Compound & Case & Theory & Remark & Result \\
\hline
amorphous gallium-zinc oxide (5:1 Ga:Zn) & O atom (bonded to 3 Ga at 1.86 to 1.99 Å), undefected host, quenched structure no. 6 & HSE06 on r²SCAN geometries & such values missed their lab check; a learned potential made the glass & quadrupole coupling C_Q of ¹⁷O 6.35 MHz \\
amorphous In-Ga-Zn-O (In:Ga:Zn = 10:1:1) & O atom (bonded to 2 In, 1 Ga and 1 Zn; 3.33 Å from the defect) at an O vacancy holding two H (charge +2; as one H on metal and a hydroxyl; the missing O was bonded to 3 In and 1 Ga; nearest metals Ga at 1.8 Å, In at 2.2 Å, In at 2.5 Å, In at 2.8 Å and In at 3.6 Å) & HSE06 on r²SCAN geometries & such values missed their lab check; a learned potential made the glass; includes a lasting rearrangement of the glass & quadrupole coupling C_Q of ¹⁷O 2.26 MHz \\
amorphous In-Ga-Zn-O (In:Ga:Zn = 2:1:2) & O atom (neighbours In at 2.09 Å (which has 4 O), In at 2.12 Å (5 O), Zn at 2.17 Å (4 O), In at 2.18 Å (5 O); 2.32 Å from the defect) at an O vacancy (charge +2; the missing O was bonded to 2 In, 1 Ga and 1 Zn; nearest metals Ga at 2.1 Å, Zn at 2.4 Å, In at 2.4 Å, In at 2.7 Å and Ga at 3.0 Å) & r2SCAN & such values missed their lab check; a learned potential made the glass; includes a lasting rearrangement of the glass & quadrupole coupling C_Q of ¹⁷O 1.49 MHz; field-gradient asymmetry η 0.61 \\
amorphous In-Ga-Zn oxide (In:Ga:Zn = 3:1:1) & O atom (bonded to 1 Ga and 3 Zn at 1.86 to 2.06 Å), defect-free, quenched sample 5 & HSE06 on r²SCAN geometries & such values missed their lab check; a learned potential made the glass & quadrupole coupling C_Q of ¹⁷O -3.08 MHz \\